Simulation summary

| compound | case | method | remark | result |
|---|---|---|---|---|
| t-hafnia | Hf-site Sc, chemical potentials referenced to the elemental phases | HSE | a hybrid suits this metal reservoir poorly; not checked against measurements | formation energy with Fermi level at valence band top (charge +1) 0.61 eV |
| hexagonal gallium(III) nitride | complex formed by Ga-site Ge and Ga-site Li, total magnetic moment 1 μB for q = 0 and 0 μB for q = -1 | r²SCAN + one-dimensional multiphonon theory with HSE06 coupling | from an extrapolated curve; such values missed their lab check badly, and real capture can be far faster | direct multiphonon capture cross-section at 300 K (hole capture at charge -1) 3.1e-14 cm² |
| antipolar o-Hf0.5Zr0.5O2 (Pbca) with 6.25% of cation sites occupied by Y and 6.25% by Ta | in-plane lattice fixed to the polar phase's (001) plane at -2% biaxial strain, most stable orientation of this phase, one Hf14Zr14Y2Ta2O64 special quasirandom structure | HSE06 on r²SCAN+rVV10 geometries | not checked against measurements | highest filled level relative to the polar Pca21 film's (aligned at the anions) -0.15 eV; lowest empty level relative to the polar Pca21 film's (aligned at the anions) -0.19 eV |
| P42/nmc tetragonal HfO2 containing 12.5% scandium and 6.25% molybdenum on the metal sites | no applied stress, one SQS realization with cell contents Hf26Sc4Mo2O64 | r²SCAN+rVV10 | the tetragonal cell is distorted, and is tetragonal only on average | mean Bader charge of Sc 2.14 e; mean Bader charge of Hf 2.74 e; mean Bader charge of Mo 2.85 e; mean Bader charge of O -1.33 e |
| amorphous Ga-Zn oxide (Ga:Zn = 5:1) | Ga atom (with a share of the trapped electrons; neighbours O at 1.86, 1.88 and 1.98 Å; nearest metal Ga at 2.38 Å; 1.7 Å from the defect) at an O vacancy with one H 3.9 Å away (charge -1; as H on metal; the missing O was bonded to 2 Ga and 2 Zn; the metals nearest to the vacant site are Ga at 1.4 Å, Ga at 1.7 Å, Ga at 2.1 Å, Ga at 3.0 Å and Ga at 3.6 Å) | HSE06 ΔSCF on r²SCAN geometries | not checked against measurements; a learned potential made the glass; metals trap two of the electrons; without the cell's charged background, about 0.2 eV higher per unit of positive charge | core-level Ga 2p binding-energy shift (relative to its element's mean in the defect-free film) -0.54 eV |
| ALD surface step N2H4* + Br* → NH2NH* + HBr* on Mo(321) with 6.3 nm⁻² of preadsorbed Br | slab area 1.11 × 10⁻¹⁴ cm² per cell | harmonic transition-state theory on rev-vdW-DF2 | this method missed its lab check on clean surfaces' barriers; the layer rearranges into a higher form than its reference, and a lower one may exist | log10 of the forward rate constant in s⁻¹ (200 °C, per site at unit coverages) -4.1; log10 of the forward rate constant in s⁻¹ (300 °C, per site at unit coverages) -1.0; log10 of the forward rate constant in s⁻¹ (400 °C, per site at unit coverages) 1.1; log10 of the backward rate constant in s⁻¹ (300 °C, per site at unit coverages) 6.6 |
| a-Ga-Zn-O (cation ratio Ga:Zn = 1:5) | O atom (bonded to 4 Zn at 1.87 to 2.05 Å), defect-free, melt-quenched sample 7 | r²SCAN | such values missed their lab check; a learned potential made the glass | quadrupole coupling C_Q of ¹⁷O 2.65 MHz; field-gradient asymmetry η 0.70 |
| an As dangling bond (backed by two Ga and one As) near the interface of Al2O3 on As-terminated GaAs(001) | 1.6 Å into the GaAs from interface 2, the lower As-terminated (001) face of GaAs against Al2O3, total charge 0, reaction: among the atoms of As-H + HF, a step that breaks As-H, As-H, Ga-As and Al-F and forms As-As, As-H, Ga-H, Al-F, O-Al and Al-F | r²SCAN+rVV10 | one path at one site in one model; an end point may not be fully relaxed; the path dips below its start; not checked against measurements | reaction energy (final less initial state) 0.49 eV |